Computed values

compound  space group  case  theory  calculated bandgap energy [eV]
NbTaSi<sub>3</sub>C<sub>5</sub>  P3m1, no. 156  at 3 GPa  HISS+SOC  0.00